Calculated properties

interstitial O atom close to the interface between SiO2 and 4H-SiC(11-20), 1.7 Å into the 4H-SiC from interface 2, bonded to 3 Si at charge +2, bonded to 1 C + 1 Si at charge -2 by HSE06 (remark: one site in one model; includes a wider rearrangement of the stack; this method missed its lab check) -> transition level above valence band of 4H-SiC (0/-2) 3.07 eV, transition level below conduction band of 4H-SiC (0/-2) 0.07 eV, transition level above valence band of amorphous SiO2 (0/-2) 5.18 eV, transition level below conduction band of amorphous SiO2 (0/-2) 2.29 eV
amorphous In-Zn oxide (In:Zn = 5:1), O atom (bonded to 2 In and 2 Zn at 1.97 to 2.34 Å), defect-free, quenched sample 4 by LAK on r²SCAN geometries (remark: such values missed their lab check; a learned potential made the glass) -> quadrupole coupling C_Q of ¹⁷O 2.15 MHz
monoclinic ZrO2, pair made of an Y-on-Zr substitution and an Y-on-Zr substitution, charge -1, spin 1/2, about C1 symmetry, nucleus: O with 2 Zr at 2.00 to 2.14 Å and 1 Y at 2.18 Å, 2.87 Å from the atom with the most spin by r²SCAN on HSE06 geometries (remark: this charge is never the stable one; in a test radical the isotropic part was over 25% off the all-electron value) -> isotropic ¹⁷O hyperfine coupling a -9.75 MHz, axial ¹⁷O hyperfine coupling b (A∥ = a + 2b) -8.35 MHz
rock-salt Zn0.67Mg0.33O with 4.17% Al substitution and 2.08% compensating cation vacancies (both per cation site), unstressed, disorder represented by a single Zn29Mg16Al2O48 quasirandom cell by r2SCAN (remark: the same calculation in HSE06 missed its lab check) -> calculated band gap (counting any defect levels) 2.5 eV
gaseous Zr(SH)4, name: tetrakis(sulfanyl)zirconium by binary-encounter-Bethe (BEB) theory on G0W0 levels//ωB97X-D3(BJ) (remark: not checked against measurements) -> total electron-impact ionization cross section at 100 eV 20.2 Å², total electron-impact ionization cross section at 200 eV 15.1 Å², total electron-impact ionization cross section at 500 eV 8.45 Å², total electron-impact ionization cross section at 1000 eV 5.02 Å²
anti-aligned MgBr2-on-ZrSe2 bilayer under in-plane interlayer translation from the AbC AcB to the AbC BaC registry, stacking sequence read from the bottom up, capital letters denote anions, lattice-matched by strain by rev-vdW-DF2 (remark: not checked against measurements) -> lattice constant 3.792 Å, change in the electrostatic potential step (vacuum above minus below) -57.7 mV, switchable 2D polarization (half the magnitude of the change in the vertical dipole per area) 0.256 pC/m
outward N diffusion at Ru(10-11), 10.6 N/nm² adlayer (7 per cell), initial state: weakest-bound atom at its most stable site up to 2.15 Å deep, final state: at its most stable surface site, others adsorbed throughout by rev-vdW-DF2 + harmonic transition-state theory (remark: not checked against measurements; the highest saddle may be that of a move along the surface) -> log10 of the rate constant in s⁻¹ (200 °C) 0.7, log10 of the rate constant in s⁻¹ (300 °C) 2.9, log10 of the rate constant in s⁻¹ (400 °C) 4.4
diamond-cubic Ge (space group Fd-3m), interstitial Mn, at the measured lattice, charge +1, spin 2, about C3v symmetry, nucleus: Mn with 10 Ge at 2.46 to 2.89 Å, part of the defect and with the most spin by PBEsol on HSE06 geometries (remark: transition-metal guests' couplings missed their lab check; the orbital term is left out, and may be large) -> isotropic ⁵⁵Mn hyperfine coupling a -83.2 MHz, axial ⁵⁵Mn hyperfine coupling b (A∥ = a + 2b) -11.8 MHz
GaAs, pair made of the Ga vacancy and a Si-on-As substitution, charge state -2, C_3v symmetry by PBEsol at r²SCAN's lattice -> mean distance from Si to 3 Ga neighbours (for the defect's Si, 64-site cell, one k-point) 2.408 Å
amorphous In-Ga-Zn-O (In:Ga:Zn = 2:3:1), O atom (neighbours Ga at 1.85 Å (which has 4 O), In at 2.09 Å (5 O), In at 2.17 Å (5 O); 2.74 Å from the defect) at an O vacancy with one H 3.4 Å away (charge -1; as H on metal; the missing O was bonded to 2 In, 1 Ga and 1 Zn; the metals nearest to the vacant site are In at 1.5 Å, In at 1.8 Å, In at 2.6 Å, In at 2.8 Å and Ga at 3.4 Å) by LAK ΔSCF on r²SCAN geometries (remark: not checked against measurements; a learned potential made the glass; metals trap two of the electrons, and in HSE06 such forms are almost never as stable as charge +1; without the cell's charged background, about 0.2 eV higher per unit of positive charge) -> core-level O 1s binding-energy shift (relative to its element's mean in the defect-free film) 0.35 eV
amorphous indium-zinc oxide (1:1 In:Zn), In atom (with a share of the trapped electrons; neighbours O at 2.12, 2.23, 2.36 and 2.39 Å; nearest metal Zn at 2.63 Å; 1.79 Å from the defect) at an O vacancy with one H 4.1 Å away (charge -1; as H on metal; the missing O was bonded to 2 In and 2 Zn; the metals nearest to the vacant site are Zn at 1.6 Å, In at 1.8 Å, In at 2.5 Å, In at 3.1 Å and Zn at 3.3 Å) by r2SCAN (remark: not checked against measurements; a learned potential made the glass; metals trap two of the electrons, and in HSE06 such forms are almost never as stable as charge +1; without the cell's charged background, about 0.2 eV higher per unit of positive charge; with the core hole its sign may differ) -> initial-state In 1s binding-energy shift (relative to its element's mean in the defect-free film) 0.48 eV, initial-state In 1s binding-energy shift (relative to the same atom without the defect) 0.35 eV
Si3N4, primary knock-on silicon atom, β-Si3N4 type, single 106 eV recoil event from a site 4-fold coordinated by N, 182-atom simulation cell at 0 K, initial velocity tilted ≈3° from [0001] and 31° from head-on with a bonded atom, Si lying 2.9 Å along the initial line of flight and 0.1 Å off it by r²SCAN molecular dynamics -> distance of the struck atom from its site (at 412.98 fs) 0.17 Å